interstitial Cu at the Σ5 (210)[001] symmetric tilt grain boundary in rock-salt TiN, 1 solute atom per 0.80 nm²
functional: RPBE
remark: not checked against measurements
segregation energy of the most favorable segregation site, with respect to an interstitial site in bulk TiN (negative for binding): -6.43 eV